{"formula": "β-Si3N4(0001) with 6.0 NH2 and 6.0 NH per nm²", "case": "reaction N-H* + AlMeCl2 → N-AlCl2* + CH4 (first ligand exchange), 1.50 nm² cell", "xc": "r2SCAN+rVV10", "E_HOMO (slab, vs. vacuum, after reaction, any gas product removed) [eV]": -4.81, "E_LUMO of the reacted slab vs. vacuum (any gas-phase product removed) [eV]": -1.45, "Δμ_⊥ per cell after the step vs. the surface before it (positive outward, any gas product removed) [e Å]": -0.47}
{"formula": "hydroxylated α-cristobalite SiO2(101) (4.9 OH/nm², single silanols)", "case": "etch step (*NH)Si(CH3)3 + HF(g) + H2O(g) → *NH2 + H2O(g) + SiF(CH3)3(g) (HF breaking the last Si-N back bond, with H2O as the proton's relay), 1.63 nm² cell", "xc": "r2SCAN+rVV10", "HOMO level of the slab before the etch step (E_vac = 0) [eV]": -6.78, "vacuum-referenced lowest unoccupied eigenvalue of the slab prior to the step [eV]": -1.37, "highest occupied eigenvalue of the reacted slab, referenced to the vacuum level, with no gas-phase products present [eV]": -6.79, "E_LUMO − E_vac of the slab (after the step, any gaseous product desorbed) [eV]": -1.22}
{"formula": "Br-terminated Si(100)-(2×1) (one Br per dimer atom)", "case": "etch step (*Si)2(*SiBr)SiBr + F2(g) → (*Si)2SiBrF + *SiBrF (F2 breaking the Si-Si dimer bond), 1.18 nm² cell", "xc": "r2SCAN+rVV10", "remark": "its k-points omit Γ, so the gap may be too wide", "HOMO level of the slab before the etch step (E_vac = 0) [eV]": -5.95, "vacuum-referenced lowest unoccupied eigenvalue of the slab prior to the step [eV]": -4.47, "highest occupied eigenvalue of the reacted slab, referenced to the vacuum level, with no gas-phase products present [eV]": -5.94, "E_LUMO − E_vac of the slab (after the step, any gaseous product desorbed) [eV]": -4.35}
{"formula": "amorphous InGaZnO4 with 6.9 OH per nm²", "case": "reaction O-InEt2* + H2O → O-InEt(OH)* + C2H6 (co-reactant's ligand exchange; following O-H* + InEt3 → O-InEt2* + C2H6; the grafted In is bonded to two O of the surface), 1.16 nm² cell", "xc": "r2SCAN+rVV10", "remark": "one patch of a glass that a learned potential made", "E_HOMO (slab, vs. vacuum, before reaction) [eV]": -5.67, "lowest unoccupied eigenvalue of the slab prior to the step (E_vac = 0) [eV]": -3.83}